According to r²SCAN+rVV10, an inhibitor layer of aniline (bound by aniline + OH* → C6H6N* + H2O) on hydroxylated monoclinic HfO2(-111), with 2.3 terminal OH and 2.3 bridging OH per nm² (1.31 nm² cell, 0.8 molecules per nm²) has an absolute energy of the slab's highest occupied level (vs. vacuum) of -5.44 eV and a conduction band minimum of the slab relative to vacuum of -1.98 eV.